Simulation summary

At the PET-MAD-S 1.6 (machine-learned potential) level, SnGe2Si3N8 in Pm shows a ΔEf of -0.59 eV/atom.